Computed values

Compound, Symmetry, Case, Theory, Remark, Result, experiment
(001)-oriented MnGaGe surface, "P4/nmm, No. 129", 5.9 Å thin film, PBE, -, mean nearest-neighbour distance 2.639 Å; film thickness (nucleus to nucleus) 3.964 Å; min. internuclear distance 2.561 Å, -
LuScTa2O8, "P2, No. 3", "Mo_Ta (site 1 of 2), 1/4 substitution", PBE, doubtful, largest atomic spin magnetic moment 0.436 μ_B, -
rock-salt AgBr, Fm-3m, "(001) surface, 8.8 Å film", HSE06@PBE, -, electron affinity χ 4.25 eV, AgBr (Fm-3m): electron affinity = 3.5 eV (approximate value)
Ti2HgSn, "Pmmm, No. 47", "Bi_Sn, 12.5% Bi doping", PBEsol, -, N(E) within ~0.4 eV of EF 0.831 states/eV per atom, -
ordered W0.75Mo0.25SeTe, "Pm, No. 6", "Ta_W (next to 4 Se, 2 Te and 2 W), 1/6 substitution", rev-vdW-DF2, doubtful: it includes the strain energy of another functional's geometry, energy of substitution -0.85 eV, -
ZnSiN2, P3m1, -, r²SCAN, -, cell volume per atom 10.5 Å3/atom, -
(100)-oriented ZrO2 surface, "Pca2_1, No. 29", 5.3 Å thin film, PBEsol, -, electron affinity χ 3.63 eV, ZrO2 (phase not stated): electron affinity = 2.5 eV
Na2H6SeSO10, "P1, No. 1", "Pb_Na (site 1 of 2), 1/4 substitution", LDA, -, total spin moment per cell 1 μ_B; largest atomic spin magnetic moment 0.312 μ_B, -
ordered Cd0.25Hg0.75I0.75Br1.25, "Pmm2, No. 25", "neutral Hg_i, calculated in a cell of 24 atoms", HSE06@PBE, -, theoretical largest Eg near the Fermi energy 2.040 eV; theoretical occupied-unoccupied gap 2.040 eV, -
TaMoS2Se2, "P3m1, No. 156", -, PBE+D3(BJ), -, a 3.290 Å; length of lattice vector c 12.32 Å, -
BiSbSeTe2, -, isolated sheet, r²SCAN, doubtful, VBM depth below vacuum 5.26 eV, -
Ga4AsN3, P-43m, -, r²SCAN, -, cell volume per atom 13.8 Å3/atom, -
In2ScAlO6, "Cm, No. 8", -, MACE-MPA-0 (machine-learned potential), -, cell volume per atom 12.2 Å3/atom, -
InGa2PAs2, "P3m1, No. 156", "Zn_In, 1/4 substitution", AM05, doubtful: it includes the strain energy of another functional's geometry, energy of substitution 0.35 eV, -
delta-TiH2, Fm-3m, "neutral H vacancy, 48-atom cell", r²SCAN, -, N(E) within ~0.4 eV of EF 0.442 states/eV per atom, -
In6NP5, P2, "neutral In vacancy (next to 1 N), 24-atom cell", r²SCAN, "doubtful: the moment doesn't fit the electron count, so bands are partly filled on this k-mesh", total spin moment per cell 1.571 μ_B; largest atomic spin magnetic moment 0.541 μ_B, -
Y2TaNbO8, P1, -, MACE-MPA-0 (machine-learned potential), -, arithmetic mean of the Voigt and Reuss shear moduli 70.83 GPa; VRH-averaged elastic modulus E 182.7 GPa; maximum zone-centre phonon frequency ω_max of the modelled cell 742.7 cm-1; enthalpy of mixing ΔH_mix from the P21 end members YNbO4 and YTaO4 -0.133 meV per atom, -
Mg3Se2S, Cmc21, -, MACE-MPA-0 (machine-learned potential), -, "arithmetic mean of the Voigt and Reuss shear moduli 17.20 GPa; VRH-averaged elastic modulus E 46.14 GPa; maximum zone-centre phonon frequency ω_max of the modelled cell 311.6 cm-1; Poisson's ratio (Hill) 0.341; polycrystalline P-wave velocity 5.037 km/s; speed of sound (shear waves, polycrystal) 2.473 km/s", -
SnSi2Ge3, "I-4m2, No. 119", "C_Ge (next to 4 Si), 16.7% C doping", PBEsol, -, a 3.902 Å; length of lattice vector c 16.57 Å; ⟨d⟩ from the doped site to its 4 NNs 1.997 Å; relative change in volume per atom -10.82 %, -
ordered W0.5Mo0.5S0.5Se1.5, "P3m1, No. 156", "neutral V_S (next to 3 Mo), pure-element reservoirs, 36-atom supercell", MACE-MPA-0 (machine-learned potential), doubtful: it includes the strain energy of another functional's geometry, formation energy E_f 2.60 eV, -
A15 Nb3Sn, Pm-3n, -, r2SCAN+rVV10, doubtful, N(E) within ~0.4 eV of EF 1.002 states/eV per atom, -
ordered In0.2Al0.8Sb, "Cm, No. 8", "Sn_Al (site 3 of 4), 1/12 substitution", PBEsol, -, theoretical occupied-unoccupied gap 0.000 eV, -
ordered K0.5Rb0.5Au, "Fm-3m, No. 225", -, HSE06, -, theoretical energy gap 0.22 eV, -
LN-type ZnSnO3, -, "Al_Sn, 1/8 substitution", HSE06, -, theoretical largest Eg near the Fermi energy 2.913 eV; theoretical occupied-unoccupied gap 0.000 eV; total spin moment per cell 1 μ_B; largest atomic spin magnetic moment 0.132 μ_B, undoped ZnSnO3 (R3c): band gap = 3.4 eV